DFT results

According to DFT-PBEsol, a 2-atom Re cluster on α-cristobalite SiO2(101) with 4.9 single silanols per nm² (lowest form found, unreacted with the surface) (remark: the same calculation in r2SCAN+rVV10 missed its lab check; rests on an intact structure that is metastable against reacting with the surface) has a −E<sub>form</sub> per atom of the adsorbed cluster, relative to isolated adatoms (positive = stable) of 2.70 eV, an energy cost of splitting off one atom as an isolated adatom of 5.39 eV, a formation energy per atom with respect to bulk metal of 5.74 eV and an average binding energy per atom of the supported cluster, free-atom reference (positive = bound) of 3.05 eV. At the DFT-PBEsol level, Mn2 cluster on H-terminated Si(111) (one H per top Si atom) (lowest form found, including any reaction with the surface) (remark: the same calculation in r2SCAN+rVV10 missed its lab check; an atom lies within the surface; includes the cost of raising sunken adatoms to the surface; it reacts with the surface, and a lower structure may well be missing; its magnetic state differs between methods) shows a −E<sub>form</sub> per atom of the adsorbed cluster, relative to isolated adatoms (positive = stable) of -0.24 eV. At the DFT-PBEsol level, a 2-atom silver cluster supported on monolayer SnS<sub>2</sub> in the 1T phase (lowest form found, unreacted with the surface) (remark: the same calculation in r2SCAN+rVV10 missed its lab check) shows a −E<sub>form</sub> per atom of the adsorbed cluster, relative to isolated adatoms (positive = stable) of -0.20 eV, an energy cost of splitting off one atom as an isolated adatom of -0.41 eV, a formation energy per atom with respect to bulk metal of 1.35 eV and an average binding energy per atom of the supported cluster, free-atom reference (positive = bound) of 1.74 eV. According to r2SCAN+rVV10, a 3-atom Re cluster on bare β-Si3N4(0001) (lowest form found, unreacted with the surface) (remark: this method missed its lab check; the surface is metastable, as it has a lower form) has a −E<sub>form</sub> per atom of the adsorbed cluster, relative to isolated adatoms (positive = stable) of 0.82 eV, a formation energy per atom with respect to bulk metal of 1.39 eV and an average binding energy per atom of the supported cluster, free-atom reference (positive = bound) of 6.57 eV.